The (101) surface of NbBO4 in I41/amd (slab: large) was studied in the study of adsorption in HSE06 (starting from r2SCAN's structures), where its NH$_3$ adsorption energy (HSE06) equals -0.81 eV. Within the study of adsorption in HSE06 (starting from r2SCAN's structures), the (100) surface of ScGaO3 in C2/m is found to have a NH$_3$ adsorption energy (HSE06) of -0.65 eV. Within the study of adsorption in HSE06 (starting from r2SCAN's structures), the (010) surface of SmNbO4 in C2/c (slab: large) is found to have a NH$_3$ adsorption energy (HSE06) of -0.89 eV. the AlV$_3$O$_9$(100) surface in C2/c was studied in the study of adsorption in HSE06 (starting from r2SCAN's structures), where its NH$_3$ adsorption energy (HSE06) equals -1.56 eV. The (0001) surface of SrNi4O8 in R-3m (slab: large) was studied in the study of adsorption in HSE06 (starting from r2SCAN's structures), where its NH$_3$ adsorption energy (HSE06) equals -1.08 eV.